First-principles data

* amorphous InGaZnO_x (In/Ga/Zn molar ratio 3/2/1), In atom (neighbours O at 2.04, 2.10, 2.10 and 2.23 Å; H at 1.89 Å; nearest metal In at 3.14 Å; 1.89 Å from the defect) at an O vacancy holding one H (charge +1; as H on metal; the missing O was bonded to 4 In; nearest metals In at 2.0 Å, In at 2.2 Å, In at 2.2 Å, In at 2.3 Å and Ga at 3.3 Å): DFT (r2SCAN) (remark: not checked against measurements; a learned potential made the glass; without the cell's charged background, about 0.2 eV higher per unit of positive charge; with the core hole its sign may differ) initial-state chemical shift of the In 1s binding energy from its mean in the defect-free film 0.31 eV, initial-state ΔBE(In 1s) vs. the same atom without the defect 0.44 eV
* amorphous In-Zn-O with In:Zn = 5:1, In atom (bonded to 5 O; to 6 O without the defect; 2.35 Å from the defect) at an O vacancy holding one H (charge +1; as H on metal; the missing O was bonded to 3 In; nearest metals In at 2.0 Å, In at 2.3 Å, In at 2.3 Å, Zn at 3.0 Å and In at 3.4 Å): DFT (r2SCAN) (remark: not checked against measurements; a learned potential made the glass; without the cell's charged background, about 0.2 eV higher per unit of positive charge; with the core hole its sign may differ) initial-state chemical shift of the In 1s binding energy from its mean in the defect-free film 0.11 eV, initial-state ΔBE(In 1s) vs. the same atom without the defect 0.66 eV
* amorphous In-Zn-O with In:Zn = 1:1, In atom (with a share of the trapped electrons; neighbours O at 2.18, 2.21, 2.24 and 2.34 Å; nearest metal Zn at 2.72 Å; 3.32 Å from the defect) at interstitial H (charge -1; as a hydroxyl; nearest metals Zn at 2.5 Å, Zn at 2.6 Å, Zn at 2.7 Å, In at 2.9 Å and Zn at 3.2 Å): DFT (r2SCAN) (remark: not checked against measurements; a learned potential made the glass; it may ionize in a larger cell; metals trap two of the electrons, and in HSE06 such forms are almost never as stable as charge +1; without the cell's charged background, about 0.2 eV higher per unit of positive charge; with the core hole its sign may differ) initial-state chemical shift of the In 1s binding energy from its mean in the defect-free film 0.17 eV, initial-state ΔBE(In 1s) vs. the same atom without the defect 0.34 eV
* amorphous InGaZnO_x (In/Ga/Zn molar ratio 2/1/3), In atom (neighbours O at 2.07, 2.07, 2.12, 2.13 and 2.19 Å; nearest metal Zn at 2.92 Å; 2.51 Å from the defect) at interstitial H (charge +1; as a hydroxyl; nearest metals Ga at 2.5 Å, In at 2.5 Å, Ga at 2.8 Å, Zn at 2.9 Å and In at 2.9 Å): DFT (r2SCAN) (remark: not checked against measurements; a learned potential made the glass; without the cell's charged background, about 0.2 eV higher per unit of positive charge; with the core hole its sign may differ) initial-state chemical shift of the In 1s binding energy from its mean in the defect-free film 0.13 eV, initial-state ΔBE(In 1s) vs. the same atom without the defect 0.36 eV
* amorphous In-Ga oxide (In:Ga = 3:1), In atom (with a share of the trapped electrons; neighbours O at 2.06, 2.10, 2.24 and 2.32 Å; nearest metal In at 2.66 Å; 5.21 Å from the defect) at interstitial H (charge -1; as a hydroxyl; nearest metals In at 2.5 Å, In at 2.5 Å, In at 2.8 Å, In at 3.0 Å and In at 3.3 Å): DFT (r2SCAN) (remark: not checked against measurements; a learned potential made the glass; it may ionize in a larger cell; metals trap two of the electrons, and in HSE06 such forms are almost never as stable as charge +1; includes a lasting rearrangement of the glass; without the cell's charged background, about 0.2 eV higher per unit of positive charge; with the core hole its sign may differ) initial-state chemical shift of the In 1s binding energy from its mean in the defect-free film 0.15 eV, initial-state ΔBE(In 1s) vs. the same atom without the defect -0.15 eV
* am-In<sub>2</sub>O<sub>3</sub>, In atom (bonded to 5 O; 3.20 Å from the defect) (the lower in shift of 2 such) at interstitial H (charge -1; as H on metal; nearest metals In at 1.8 Å, In at 2.0 Å, In at 3.1 Å, In at 3.2 Å and In at 3.2 Å): DFT (r2SCAN) (remark: not checked against measurements; a learned potential made the glass; usually not the lowest form at this charge; without the cell's charged background, about 0.2 eV higher per unit of positive charge; with the core hole its sign may differ) initial-state chemical shift of the In 1s binding energy from its mean in the defect-free film 0.04 eV, initial-state ΔBE(In 1s) vs. the same atom without the defect -0.12 eV
* amorphous In-Ga-O with In:Ga = 2:1, In atom (bonded to 6 O; 3.43 Å from the defect) at an O vacancy holding two H (charge 0; as two H on metals; the missing O was bonded to 1 In and 2 Ga; nearest metals Ga at 2.0 Å, Ga at 2.1 Å, In at 2.4 Å, In at 2.9 Å and Ga at 3.6 Å): DFT (r2SCAN) (remark: not checked against measurements; a learned potential made the glass; with the core hole its sign may differ) initial-state chemical shift of the In 1s binding energy from its mean in the defect-free film 0.28 eV, initial-state ΔBE(In 1s) vs. the same atom without the defect 0.03 eV
* amorphous InGaZnO_x (In/Ga/Zn molar ratio 5/1/6), In atom (bonded to 6 O; 3.44 Å from the defect) at an O vacancy (charge +2; the missing O was bonded to 2 In and 2 Zn; nearest metals In at 2.2 Å, Zn at 2.5 Å, Zn at 2.5 Å, Zn at 2.9 Å and Zn at 3.2 Å): DFT (r2SCAN) (remark: not checked against measurements; a learned potential made the glass; includes a lasting rearrangement of the glass; without the cell's charged background, about 0.2 eV higher per unit of positive charge; with the core hole its sign may differ) initial-state chemical shift of the In 1s binding energy from its mean in the defect-free film -0.16 eV, initial-state ΔBE(In 1s) vs. the same atom without the defect 0.05 eV
* amorphous In-Ga-Zn oxide (In:Ga:Zn = 1:4:1), In atom (bonded to 6 O; 3.93 Å from the defect) at an O vacancy holding one H (charge -1; as H on metal; the missing O was bonded to 2 Ga; nearest metals Ga at 1.9 Å, Ga at 2.3 Å, Zn at 2.6 Å, Ga at 2.9 Å and Zn at 3.0 Å): DFT (r2SCAN) (remark: not checked against measurements; a learned potential made the glass; metals trap two of the electrons, and in HSE06 such forms are almost never as stable as charge +1; without the cell's charged background, about 0.2 eV higher per unit of positive charge; with the core hole its sign may differ) initial-state chemical shift of the In 1s binding energy from its mean in the defect-free film -0.41 eV, initial-state ΔBE(In 1s) vs. the same atom without the defect -0.09 eV
* amorphous InGaZnO_x (In/Ga/Zn molar ratio 3/1/1), In atom (bonded to 5 O; 3.87 Å from the defect) at an O vacancy with one H 2.8 Å away (charge -1; as H on metal; the missing O was bonded to 3 In and 1 Ga; the metals nearest to the vacant site are Ga at 1.4 Å, In at 2.0 Å, In at 2.5 Å, In at 3.6 Å and Ga at 3.9 Å): DFT (r2SCAN) (remark: not checked against measurements; a learned potential made the glass; metals trap two of the electrons, and in HSE06 such forms are almost never as stable as charge +1; without the cell's charged background, about 0.2 eV higher per unit of positive charge; with the core hole its sign may differ) initial-state chemical shift of the In 1s binding energy from its mean in the defect-free film -0.12 eV, initial-state ΔBE(In 1s) vs. the same atom without the defect 0.00 eV
* amorphous InGaZnO_x (In/Ga/Zn molar ratio 1/3/6), In atom (bonded to 5 O; to 6 O without the defect; 2.67 Å from the defect) at an O vacancy (charge +2; the missing O was bonded to 3 In and 1 Zn; nearest metals Zn at 2.4 Å, In at 2.4 Å, In at 2.5 Å, In at 2.7 Å and In at 2.9 Å): DFT (r2SCAN) (remark: not checked against measurements; a learned potential made the glass; includes a lasting rearrangement of the glass; without the cell's charged background, about 0.2 eV higher per unit of positive charge; with the core hole its sign may differ) initial-state chemical shift of the In 1s binding energy from its mean in the defect-free film -0.20 eV, initial-state ΔBE(In 1s) vs. the same atom without the defect -0.22 eV
* amorphous In-Zn-O with In:Zn = 1:3, In atom (neighbours O at 2.08, 2.15, 2.24 and 2.31 Å; H at 1.76 Å; nearest metal Zn at 2.95 Å; 1.76 Å from the defect) at interstitial H (charge -1; as H on metal; nearest metals In at 1.8 Å, Zn at 2.5 Å, Zn at 2.6 Å, Zn at 2.7 Å and Zn at 3.2 Å): DFT (r2SCAN) (remark: not checked against measurements; a learned potential made the glass; usually not the lowest form at this charge; without the cell's charged background, about 0.2 eV higher per unit of positive charge; with the core hole its sign may differ) initial-state chemical shift of the In 1s binding energy from its mean in the defect-free film -0.14 eV, initial-state ΔBE(In 1s) vs. the same atom without the defect -0.30 eV
* amorphous In-Zn oxide (In:Zn = 1:2), In atom (bonded to 5 O; 3.96 Å from the defect) at an O vacancy with one H 4.2 Å away (charge -1; as H on metal; the missing O was bonded to 2 In and 2 Zn; the metals nearest to the vacant site are In at 1.6 Å, Zn at 2.0 Å, Zn at 2.5 Å, In at 3.1 Å and Zn at 3.3 Å): DFT (r2SCAN) (remark: not checked against measurements; a learned potential made the glass; it may ionize in a larger cell; metals trap two of the electrons, and in HSE06 such forms are almost never as stable as charge +1; without the cell's charged background, about 0.2 eV higher per unit of positive charge; with the core hole its sign may differ) initial-state chemical shift of the In 1s binding energy from its mean in the defect-free film -0.02 eV, initial-state ΔBE(In 1s) vs. the same atom without the defect 0.21 eV
* amorphous In-Ga-O with In:Ga = 1:1, In atom (neighbours O at 2.05, 2.06, 2.08, 2.22 and 2.23 Å; nearest metal In at 3.29 Å; 2.56 Å from the defect) at interstitial H (charge +1; as a hydroxyl; nearest metals Ga at 2.4 Å, In at 2.6 Å, In at 2.6 Å, In at 2.7 Å and In at 2.9 Å): DFT (r2SCAN) (remark: not checked against measurements; a learned potential made the glass; without the cell's charged background, about 0.2 eV higher per unit of positive charge; with the core hole its sign may differ) initial-state chemical shift of the In 1s binding energy from its mean in the defect-free film 0.13 eV, initial-state ΔBE(In 1s) vs. the same atom without the defect 0.43 eV
* amorphous In-Zn-O with In:Zn = 2:1, In atom (bonded to 6 O; 2.74 Å from the defect) at an O vacancy holding two H (charge +2; as one H on metal and a hydroxyl; the missing O was bonded to 2 In and 2 Zn; nearest metals Zn at 2.2 Å, In at 2.2 Å, Zn at 2.3 Å, In at 2.6 Å and In at 2.9 Å): DFT (r2SCAN) (remark: not checked against measurements; a learned potential made the glass; includes a lasting rearrangement of the glass; without the cell's charged background, about 0.2 eV higher per unit of positive charge; with the core hole its sign may differ) initial-state chemical shift of the In 1s binding energy from its mean in the defect-free film -0.06 eV, initial-state ΔBE(In 1s) vs. the same atom without the defect 0.09 eV
* amorphous InGaZnO_x (In/Ga/Zn molar ratio 1/2/1), In atom (bonded to 6 O; 3.88 Å from the defect) at an O vacancy holding one H (charge +1; as H on metal; the missing O was bonded to 1 In and 2 Ga; nearest metals Ga at 1.7 Å, In at 2.7 Å, Ga at 2.9 Å, Ga at 3.0 Å and Zn at 3.1 Å): DFT (r2SCAN) (remark: not checked against measurements; a learned potential made the glass; without the cell's charged background, about 0.2 eV higher per unit of positive charge; with the core hole its sign may differ) initial-state chemical shift of the In 1s binding energy from its mean in the defect-free film -0.51 eV, initial-state ΔBE(In 1s) vs. the same atom without the defect 0.15 eV
* amorphous In-Ga-O with In:Ga = 1:5, In atom (with a share of the trapped electrons; neighbours O at 2.15, 2.17 and 2.23 Å; nearest metal In at 2.86 Å; 3.82 Å from the defect) at interstitial H (charge -1; as a hydroxyl; nearest metals Ga at 2.5 Å, Ga at 2.6 Å, Ga at 2.8 Å, Ga at 3.0 Å and Ga at 3.2 Å): DFT (r2SCAN) (remark: not checked against measurements; a learned potential made the glass; metals trap two of the electrons, and in HSE06 such forms are almost never as stable as charge +1; includes a lasting rearrangement of the glass; without the cell's charged background, about 0.2 eV higher per unit of positive charge; with the core hole its sign may differ) initial-state chemical shift of the In 1s binding energy from its mean in the defect-free film 0.04 eV, initial-state ΔBE(In 1s) vs. the same atom without the defect -0.28 eV
* amorphous In-Ga-Zn oxide (In:Ga:Zn = 4:1:1), In atom (bonded to 6 O; 3.87 Å from the defect) at interstitial H (charge -1; as H on metal; nearest metals In at 1.9 Å, In at 2.0 Å, In at 2.7 Å, In at 2.9 Å and In at 3.5 Å): DFT (r2SCAN) (remark: not checked against measurements; a learned potential made the glass; usually not the lowest form at this charge; without the cell's charged background, about 0.2 eV higher per unit of positive charge; with the core hole its sign may differ) initial-state chemical shift of the In 1s binding energy from its mean in the defect-free film 0.34 eV, initial-state ΔBE(In 1s) vs. the same atom without the defect -0.13 eV
* amorphous InGaZnO_x (In/Ga/Zn molar ratio 10/1/1), In atom (neighbours O at 2.08, 2.12, 2.14, 2.17 and 2.26 Å; nearest metal Zn at 2.92 Å; 2.4 Å from the defect) at an O vacancy (charge +2; the missing O was bonded to 4 In; nearest metals In at 2.1 Å, In at 2.4 Å, In at 2.4 Å, In at 2.7 Å and In at 3.6 Å): DFT (r2SCAN) (remark: not checked against measurements; a learned potential made the glass; without the cell's charged background, about 0.2 eV higher per unit of positive charge; with the core hole its sign may differ) initial-state chemical shift of the In 1s binding energy from its mean in the defect-free film 0.23 eV, initial-state ΔBE(In 1s) vs. the same atom without the defect 0.65 eV
* amorphous InGaZnO_x (In/Ga/Zn molar ratio 5/1/3), In atom (with a share of the trapped electrons; neighbours O at 2.14, 2.21, 2.25, 2.35 and 2.48 Å; nearest metal In at 2.84 Å; 2.5 Å from the defect) at interstitial H (charge -1; as a hydroxyl; nearest metals In at 2.5 Å, In at 2.5 Å, Zn at 2.5 Å, In at 2.6 Å and In at 2.7 Å): DFT (r2SCAN) (remark: not checked against measurements; a learned potential made the glass; it may ionize in a larger cell; metals trap two of the electrons, and in HSE06 such forms are almost never as stable as charge +1; includes a lasting rearrangement of the glass; without the cell's charged background, about 0.2 eV higher per unit of positive charge; with the core hole its sign may differ) initial-state chemical shift of the In 1s binding energy from its mean in the defect-free film 0.05 eV, initial-state ΔBE(In 1s) vs. the same atom without the defect -0.03 eV
* a-InGaZnO<sub>4</sub> obtained at a quenching rate of 3 K ps⁻¹, In atom (bonded to 4 O and 1 H; to 4 O without the defect; 1.85 Å from the defect) at an O vacancy with one H 2.4 Å away (charge -1; as H on metal; the missing O was bonded to 2 Ga and 1 Zn; the metals nearest to the vacant site are Zn at 1.4 Å, Ga at 1.4 Å, Ga at 2.0 Å, Zn at 3.4 Å and Zn at 3.7 Å): DFT (r2SCAN) (remark: not checked against measurements; a learned potential made the glass; it may ionize in a larger cell; metals trap two of the electrons, and in HSE06 such forms are almost never as stable as charge +1; without the cell's charged background, about 0.2 eV higher per unit of positive charge; with the core hole its sign may differ) initial-state chemical shift of the In 1s binding energy from its mean in the defect-free film 0.14 eV, initial-state ΔBE(In 1s) vs. the same atom without the defect -0.47 eV
* amorphous In-Ga oxide (In:Ga = 1:2), In atom (bonded to 5 O; 3.96 Å from the defect) at an O vacancy holding one H (charge +1; as H on metal; the missing O was bonded to 3 In and 1 Ga; nearest metals Ga at 1.9 Å, In at 2.1 Å, In at 2.3 Å, In at 2.7 Å and In at 3.6 Å): DFT (r2SCAN) (remark: not checked against measurements; a learned potential made the glass; without the cell's charged background, about 0.2 eV higher per unit of positive charge; with the core hole its sign may differ) initial-state chemical shift of the In 1s binding energy from its mean in the defect-free film 0.27 eV, initial-state ΔBE(In 1s) vs. the same atom without the defect 0.12 eV
* amorphous InGaZnO_x (In/Ga/Zn molar ratio 1/3/2), In atom (neighbours O at 2.03, 2.14, 2.16, 2.23 and 2.24 Å; nearest metal Ga at 2.95 Å; 2.18 Å from the defect) at an O vacancy (charge +2; the missing O was bonded to 2 In and 1 Ga; nearest metals In at 2.2 Å, Ga at 2.8 Å, In at 3.0 Å, Zn at 3.2 Å and Ga at 3.3 Å): DFT (r2SCAN) (remark: not checked against measurements; a learned potential made the glass; without the cell's charged background, about 0.2 eV higher per unit of positive charge; with the core hole its sign may differ) initial-state chemical shift of the In 1s binding energy from its mean in the defect-free film 0.78 eV, initial-state ΔBE(In 1s) vs. the same atom without the defect 0.86 eV
* amorphous InGaZnO_x (In/Ga/Zn molar ratio 1/1/2), In atom (bonded to 5 O and 1 H; to 6 O without the defect; 2.02 Å from the defect) at an O vacancy holding two H (charge +2; as one H on metal and a hydroxyl; the missing O was bonded to 2 In and 2 Zn; nearest metals Zn at 1.9 Å, In at 2.2 Å, In at 2.5 Å, Zn at 2.6 Å and Ga at 3.3 Å): DFT (r2SCAN) (remark: not checked against measurements; a learned potential made the glass; without the cell's charged background, about 0.2 eV higher per unit of positive charge; with the core hole its sign may differ) initial-state chemical shift of the In 1s binding energy from its mean in the defect-free film 0.61 eV, initial-state ΔBE(In 1s) vs. the same atom without the defect 0.45 eV
* amorphous InGaZnO_x (In/Ga/Zn molar ratio 2/1/2), In atom (bonded to 6 O; 3.95 Å from the defect) at an O vacancy holding one H (charge +1; as H on metal; the missing O was bonded to 1 In and 3 Zn; nearest metals Zn at 1.9 Å, Zn at 2.3 Å, Zn at 2.5 Å, In at 2.8 Å and Zn at 3.8 Å): DFT (r2SCAN) (remark: not checked against measurements; a learned potential made the glass; without the cell's charged background, about 0.2 eV higher per unit of positive charge; with the core hole its sign may differ) initial-state chemical shift of the In 1s binding energy from its mean in the defect-free film -0.62 eV, initial-state ΔBE(In 1s) vs. the same atom without the defect -0.07 eV